Computed values

hydroxylated α-cristobalite SiO2(101) with 4.9 single silanols per nm², reaction O-H* + Co(EtCp)2 → O-Co(EtCp)* + EtCpH (first ligand exchange), 1.63 nm² supercell | r2SCAN+rVV10 | ZPE correction to the activation barrier, relative to the adsorbed state: -0.13 eV | difference in zero-point energy between the transition state and the separated reactants: -0.11 eV | ZPE correction to the adsorption energy of the unreacted adsorbed state: 0.02 eV
HfSiO4 [I41/amd], P on Si's site next to P on Si's site, charge -1, spin 1/2, about C1 symmetry, nucleus: O with 1 P at 1.58 Å and 2 Hf at 2.17 to 2.35 Å, 3.15 Å from the atom with the most spin | DD-PBE0 on HSE06 geometries (remark: this charge is never the stable one) | isotropic hyperfine parameter a for ¹⁷O: -17.4 MHz | anisotropic ¹⁷O hyperfine coupling constant b (A∥ = a + 2b): -3.07 MHz | electric quadrupole interaction constant eQV_zz/h of O-17: -5.61 MHz | atomic spin population (Voronoi partitioning): 0.019 electrons
monoclinic HfO2 [#14], Hf-site Cd (Cd_Hf), charge -1, spin 1/2, about C1 symmetry, nucleus: Cd with 7 O at 2.15 to 2.46 Å, part of the defect, 2.46 Å from the atom with the most spin | DFT-HSE06 (remark: this charge is never the stable one; the isotropic part lacks core polarization) | ¹¹¹Cd principal hyperfine coupling of smallest magnitude: 117 MHz | principal component of the ¹¹¹Cd A tensor intermediate in absolute value: 148 MHz | principal component of the ¹¹¹Cd A tensor largest in absolute value: 159 MHz
hydroxylated hexagonal La2O3(0001) with a surface OH concentration of 10.0 × 10¹⁴ cm⁻², N atom (in C4H12N2Zr; bonded to 2 C and Zr; one of 2 alike) of the adsorbed product of the step O-H* + O-Zr(NMe2)3* → (O)2Zr(NMe2)2* + HNMe2 (earlier: Zr(NMe2)4 binds at O-H and loses NMe2 as HNMe2), areal coverage of 0.83 per square nanometer | HSE06 ΔSCF on r2SCAN+rVV10 geometries (remark: not checked against measurements; one of several forms of this termination; the surface is metastable, as it has a lower form; the product may have lower forms; a little less sure, as it converged slowly) | binding-energy shift of the N 1s photoelectron peak relative to the N site bonded to 2 C and Zr in the gas-phase TDMAZ precursor: -1.93 eV
hydroxylated anatase TiO2(001) surface (4.7 terminal OH/nm²), Br atom (in Br2Ti; bonded to Ti; accepting an H bond from O; one of 2 alike) of the adsorbed product of the step O-H* + O-TiBr3* → (O)2TiBr2* + HBr (earlier: TiBr4 binds at O-H and loses Br as HBr), areal coverage of 0.78 per square nanometer | PBEsol ΔSCF on r2SCAN+rVV10 geometries (remark: its lab check passed, but had no case like this; the real surface's full reconstruction is left out; the product may have lower forms) | Br 3d5/2 binding energy (referenced to the vacuum level of the adsorbate-free surface, calibrated to one measured line): 74.70 eV
ABC-type thermal ALD of Ni2Al3 (A = Ni(acac)2, B = Al(CH3)3, C = H2) on Ni2Al3(10-11) with Al termination, doses: 10 Pa for 2 s then 100 Pa for 10 s then 100 Pa for 10 s, with 5 s purges, acac: acetylacetonate | a mean-field microkinetic model on rev-vdW-DF2 (worse than guessing on published processes) (remark: this model missed its lab check; the precursor already loosens a ligand as it lands; the model has no sink for the precursor's carbon, so any that stays limits growth; saturation is unsure, as dense layers rebuild the surface; the cycles deposit an excess of the co-reactant's metal, with solid C favoured; the co-reactant alone keeps depositing its own metal) | net GPC (Al, 400 °C): 3.6 atoms/nm² | net GPC (Ni, 400 °C): 0.00 atoms/nm²
4H-SiC, C-on-Si antisite next to Si-site Al (C_Si–Al_Si), 4H polytype, charge 0, spin 1/2, on the quasi-cubic site of Si and the quasi-cubic site of Si, about C1 symmetry, nucleus: Si with 4 C at 1.87 to 1.94 Å, 1.94 Å from the atom with the most spin | DFT-HSE06 | atomic spin population (Voronoi partitioning): 0.006 electrons | Ns↑ − Ns↓ in the atom's PAW sphere: -0.003 electrons | d-orbital spin population in the atom's PAW sphere: 0.009 electrons
clean (111) surface of Al, reaction WCl4* → WCl3* + Cl* (further dissociation; following WCl5 → WCl4* + Cl*; the grafted W is bonded to four Al of the surface), 1.10 nm² supercell | transition-state theory on r2SCAN+rVV10 (remark: not checked against measurements; a lower path may exist; the saddle may be that of another motion) | lg(k/s⁻¹) at 100 °C: 5.3 | lg(k/s⁻¹) at 200 °C: 7.1 | lg(k/s⁻¹) at 300 °C: 8.2 | lg(k/s⁻¹) at 400 °C: 9.0